{"compound": "a-InGaZnO4 obtained at a quenching rate of 3 K ps⁻¹", "system": "O atom (bonded to 1 In, 1 Ga and 1 Zn; 2.88 Å from the defect) at an O vacancy (charge +2; the missing O was bonded to 2 Ga and 1 Zn; nearest metals Ga at 1.9 Å, Zn at 1.9 Å, Ga at 2.0 Å, Zn at 3.2 Å and Zn at 3.3 Å)", "method": "r²SCAN", "remark": "such values missed their lab check; a learned potential made the glass", "¹⁷O QCC (C_Q) [MHz]": 5.16, "quadrupolar asymmetry parameter η_Q": 0.15}